DFT results

TiN(111), with a full layer of NH in the places of the next N, surface N atom (bonded to 3 Ti, and to Ti of the adsorbate; 0.2 Å above the adsorbate-free surface's top heavy atom) beside the adsorbed product of the step N-Ti(C5H5)(NMe2)2* + NH3 → N-Ti(C5H5)(NH2)(NMe2)* + HNMe2 (earlier: TiCp(NMe2)3 binds at N-H and loses NMe2 as HNMe2), coverage 1.08 per nm² by PBEsol ΔSCF on r2SCAN+rVV10 geometries (remark: its lab check passed, but had no case like this; an idealized termination; the product may have lower forms) -> N 1s BE (vs. E$_F$, one-point calibration to experiment) 396.38 eV, ΔBE(N 1s) vs. the substrate peak -1.05 eV
orthorhombic Hf$_{0.5}$Zr$_{0.5}$O$_2$(100) film on an amorphous SiO$_2$ substrate, added N atom (bonded to 1 O at 1.49 Å, 1 Zr at 2.02 Å and 1 Hf at 2.14 Å; 0.6 Å into the orthorhombic Hf0.5Zr0.5O2 from the interface) at an O vacancy with added N (charge +1; 0.6 Å into the orthorhombic Hf0.5Zr0.5O2 from the interface) in a stack by r2SCAN ΔSCF on HSE06 geometries (remark: atoms' shifts narrowly missed their lab check; one small model of the interface; the alloy is an ordered stand-in; includes a wider rearrangement of the stack) -> core-level N 1s binding energy (from the valence band maximum of orthorhombic Hf0.5Zr0.5O2, calibrated to one measured line) 395.50 eV
bare monoclinic ZrO2(-111), N atom (bonded to 2 C and Ti; one of 2 alike) of intact adsorbed Ti(NMe2)4, coverage 0.75 per nm² by HSE06 ΔSCF on r2SCAN+rVV10 geometries (remark: its lab check passed, but had no case like this) -> BE(N 1s) relative to E$_{vac}$ of the surface prior to adsorption (single-line experimental calibration) 402.47 eV
amorphous HfO$_2$/amorphous In$_2$O$_3$ heterostructure, added N atom (bonded to 3 Hf at 2.12 to 2.24 Å and 1 In at 2.20 Å; at the interface) at an O vacancy with added N (charge -1; at the interface) in a stack by r2SCAN ΔSCF on HSE06 geometries (remark: atoms' shifts narrowly missed their lab check; one small model of the interface) -> N 1s peak position (binding energy, amorphous In$_2$O$_3$ VBM at zero, calibrated to one experimental peak) 393.26 eV
bare W(110), N atom (bonded to 2 C and Zr) of intact adsorbed Zr(NMe2)4, coverage 0.88 per nm² by RPBE ΔSCF on r2SCAN+rVV10 geometries (remark: its lab check passed, but had no case like this; at best metastable, as a reacted form is lower; the hole is probably overscreened in this small cell; a charge-transfer final state, so the main line may lie higher) -> N 1s BE (vs. E$_F$, one-point calibration to experiment) 398.11 eV
non-crystalline InGaZnO$_4$ carrying 6.9 OH per nm² of surface, N atom (bonded to 2 C and Ga; accepting an H bond from O) of intact adsorbed Ga(NMe2)3, coverage = 0.86/nm2 by PBEsol ΔSCF on r2SCAN+rVV10 geometries (remark: its lab check passed, but had no case like this; one small patch, and a learned potential made the glass; the surface is metastable, as it has a lower form; a bond of the surface opens) -> BE(N 1s) relative to E$_{vac}$ of the surface prior to adsorption (single-line experimental calibration) 403.49 eV
bare (110) face of InAs, N atom (in H3N2; bonded to H and N, and to In of the surface) of the adsorbed product of the step N2H4 → NHNH2* + H* (N2H4 dissociates at a bond to H), coverage = 0.64/nm2 by PBEsol ΔSCF on r2SCAN+rVV10 geometries (remark: its lab check passed, but had no case like this; the product may have lower forms) -> BE(N 1s) relative to E$_{vac}$ of the surface prior to adsorption (single-line experimental calibration) 402.62 eV
amorphous Al$_2$O$_3$ capacitor with TaN(001) electrodes and 4.8 excess O atoms per nm², N atom (bonded to 6 Ta at 2.17 to 2.29 Å; bonded to the added Ta; in the electrode's outer plane) at Ta on Al's site (2.4 Å into the amorphous Al2O3 from the electrode's outer plane) in a stack by r2SCAN ΔSCF (remark: atoms' shifts narrowly missed their lab check; one small model of the interface; the stack has a lower, rebuilt form) -> N 1s core-electron binding energy (CEBE) from the Fermi level, with one-line calibration to experiment 397.86 eV, N 1s core-electron binding energy (CEBE) minus its mean inside the electrode without the defect -0.29 eV